DFT results

At the r2SCAN meta-GGA level, Ca1 Mn1 Ni1 P2 in I-4m2 shows a DOS at E$_{F}$ of 0.44 per eV per atom. According to r2SCAN meta-GGA, CaMnCoAs$_{2}$ in Cm has a DOS at E$_{F}$ of 0.32 per eV per atom. According to r2SCAN meta-GGA, FePd$_{2}$Pt$_{3}$ in Cmmm has a DOS at E$_{F}$ of 0.65 per eV per atom. At the r2SCAN meta-GGA level, Y$_{3}$ZrAg$_{2}$ in P4/mmm shows a DOS at E$_{F}$ of 0.79 per eV per atom. According to r2SCAN meta-GGA, Ba2 Hf1 O6 Rh1 in Fm-3m has a DOS at E$_{F}$ of 0.41 per eV per atom. At the r2SCAN meta-GGA level, Eu$_{2}$CuS$_{3}$ in Pnma shows a DOS at E$_{F}$ of 1.13 per eV per atom. According to r2SCAN+rVV10, PdSnTe$_{3}$ in P2$_{1}$/m has a DOS at E$_{F}$ of 0.36 per eV per atom. At the r2SCAN meta-GGA level, LaIrAuGe$_{2}$ in P4/nmm shows a DOS at E$_{F}$ of 0.49 per eV per atom. At the r2SCAN meta-GGA level, Rh$_{6}$Sn$_{4}$B in P6$_{3}$/mmc shows a DOS at E$_{F}$ of 0.22 per eV per atom. At the r2SCAN meta-GGA level, Zr4IrSi in P4/mcc shows a DOS at E$_{F}$ of 1.07 per eV per atom. According to r2SCAN+rVV10, Ba$_{12}$Pt$_{5}$In in C2/m has a DOS at E$_{F}$ of 0.57 per eV per atom. According to r2SCAN meta-GGA, LaWFe$_{11}$ in Imm2 has a DOS at E$_{F}$ of 0.64 per eV per atom. At the r2SCAN meta-GGA level, ZrTi$_{5}$ in Cmmm shows a DOS at E$_{F}$ of 1.35 per eV per atom. According to r2SCAN meta-GGA, Co8FeS8 in Fm-3m has a DOS at E$_{F}$ of 0.34 per eV per atom. At the r2SCAN meta-GGA level, Mg$_{5}$Pd in P4/mmm shows a DOS at E$_{F}$ of 0.29 per eV per atom. At the r2SCAN meta-GGA level, C15 ZrFe2 in Fd-3m shows a DOS at E$_{F}$ of 0.60 per eV per atom. According to r2SCAN meta-GGA, Ca8Pt2Cu in Cm has a DOS at E$_{F}$ of 0.70 per eV per atom. At the r2SCAN meta-GGA level, Ti$_{2}$AuAl in P4/mmm shows a DOS at E$_{F}$ of 0.52 per eV per atom. At the r2SCAN meta-GGA level, LaAg$_{4}$ in I4/mmm shows a DOS at E$_{F}$ of 0.40 per eV per atom. According to r2SCAN meta-GGA, CuScZrSe$_{4}$ in Imma has a DOS at E$_{F}$ of 0.015 per eV per atom. At the r2SCAN meta-GGA level, Zr$_{2}$Ir$_{4}$Zn$_{3}$ in C2/m shows a DOS at E$_{F}$ of 0.38 per eV per atom. At the r2SCAN+rVV10 level, BaLa$_{4}$S$_{6}$ in Cmcm shows a DOS at E$_{F}$ of 0.33 per eV per atom. At the r2SCAN+rVV10 level, Sr$_{2}$AuAs in Amm2 shows a DOS at E$_{F}$ of 0.076 per eV per atom. At the r2SCAN meta-GGA level, SrPd$_{3}$Ag$_{9}$ in C2/m shows a DOS at E$_{F}$ of 0.30 per eV per atom.